Calculated properties

Calculations on the (Al_Ga–Be_Ga) defect complex in GaN (charge 0, spin 1/2, about Cs symmetry, nucleus: Be with 3 N at 1.71 Å, part of the defect, 2.68 Å from the atom with the most spin) with DD-PBE0 on HSE06 geometries yield an isotropic ⁹Be hyperfine coupling a of 0.95 MHz, an axial ⁹Be hyperfine coupling b (A∥ = a + 2b) of -0.51 MHz, a quadrupole coupling eQVzz/h of ⁹Be of 2.08 MHz and a net spin on the atom (in its Voronoi cell) of 0.005 electrons.